First-principles data

gaseous VCl, name: vanadium monochloride / CCSD(T)//ωB97X-D3(BJ) (remark: not checked against measurements) / first adiabatic ionization energy 7.35 eV / vertical electron affinity (VEA) 1.26 eV / adiabatic electron affinity 1.29 eV / vertical detachment energy (VDE) of the anion 1.33 eV
monoclinic ZrO2 (P21/c), epitaxially strained to the (111) plane of the polar phase at +1% biaxial strain, in its own lowest-energy orientation / LDA (remark: not checked against measurements) / energy referenced to the polar Pca21 film 19.1 meV per formula unit
β-phase Si3N4(0001) with 6.0 NH2 and 6.0 NH per square nanometre and CO adsorbed on it, undissociated, 0.67 molecules/nm² / RPA@PBEsol//r2SCAN+rVV10 (remark: not checked against measurements; at best metastable, as a reacted form is lower in r2SCAN+rVV10) / energy of adsorption, negative when adsorption is favorable -0.06 eV
Cl-doped Cu(100) (one substitutional dopant, site 5.4 Å below the surface) / rev-vdW-DF2 / signed vertical distance of Cl above the clean slab's top atoms -5.28 Å / Cl displacement from the ideal lattice site 0.08 Å / Cl–Cu NN distance 2.59 Å / AIM atomic charge q_Cl -0.55 e / largest host-lattice atomic displacement u_max 0.17 Å
O-deficient, Yb-doped monoclinic ZrO2 (P21/c), 18.8% of cation sites holding Yb and 4.69% of O sites empty for charge neutrality, zero pressure, one Zr26Yb6O61 SQS / HSE06 on r2SCAN+rVV10 geometries (remark: not checked against measurements; the polar phase is strongly distorted; the monoclinic phase is strongly distorted; 4f levels left out) / highest occupied level relative to that of the polar Pca2_1 phase, aligned at the anions -0.09 eV / CBO with respect to the polar Pca21 phase, aligned at the anions 0.06 eV
amorphous In-Ga-Zn oxide (In:Ga:Zn = 2:2:1), 28 In atoms, defect-free, quenched sample 6 / r2SCAN with semicore states (remark: such values missed their lab check, which had only other elements; a learned potential made the glass) / overall mean magnitude of the ¹¹⁵In NMR quadrupolar coupling C_Q 238 MHz / mean absolute ¹¹⁵In C_Q of the 18 InO5 sites 232 MHz / mean absolute ¹¹⁵In C_Q of the 9 InO6 sites 248 MHz
gaseous ZrCl3I, name: trichloroiodozirconium / B2GP-PLYP-D3(BJ)//ωB97X-D3(BJ) (remark: not checked against measurements; probably a little low, as the bonds to iodine come out too short) / vertical electron affinity (VEA) 1.14 eV / vertical detachment energy (VDE) of the anion 2.07 eV
aqueous cleavage of the Si-N bond of Si(NH2)3-NH2 (a cluster model of silicon nitride) by acetic acid, with 3 extra explicit water molecules and 1 M etchant, via an associative route / r2SCAN-D4/SMD//B3LYP-D4 (remark: this method missed its lab check; ωB97M-V's Si-N barriers are far below those from measured etch rates) / Gibbs energy of activation at 25 °C taken as the largest increase from the reactants or any preceding minimum 22.3 kJ/mol / per-bond log10 TST rate (rate in s⁻¹) for 1 M etchant at T = 25 °C 8.9
thermal ALD of rhodium on Rh(211) with [RhCl(CO)2]2 as the precursor and SiH4 as the co-reactant, doses: 10 Pa for 2 s then 100 Pa for 10 s, with 5 s purges / a mean-field microkinetic model on RPBE//rev-vdW-DF2 (worse than guessing on published processes) (remark: this model missed its lab check; every site acts as a step edge in the model; the model has no sink for the precursor's carbon, so any that stays limits growth; some by-products' volatility is assumed; saturation is unsure, as dense layers rebuild the surface; unlimited, CVD-like growth from an endless supply of gas) / net Rh deposition per ALD cycle at 200 °C 74 atoms/nm² / net Rh deposition per ALD cycle at 300 °C 1500 atoms/nm² / net Rh deposition per ALD cycle at 400 °C 25000 atoms/nm²
gaseous CH3CF3, name: 1,1,1-trifluoroethane / CCSD(T)//ωB97X-D3(BJ) / first vertical ionization energy 14.02 eV / first adiabatic ionization energy 12.44 eV
the gas-phase dissociative ionization e⁻ + Fe(CO) → Fe + CO⁺ + 2 e⁻ / B2GP-PLYP-D3(BJ)//ωB97X-D3(BJ) (remark: not checked against measurements; a ground state's spin is unsure; the neutral has a lower form) / minimum energy thermochemically required for the reaction at 0 K 14.34 eV
NbCl5* + SiCl3* -> NbCl4* + SiCl4* on Si-terminated NbSi2 (10-12) / rev-vdW-DF2 (remark: this method puts whole depositions too far uphill) / reaction energy relative to isolated adsorbed species, without coadsorbate interactions 0.53 eV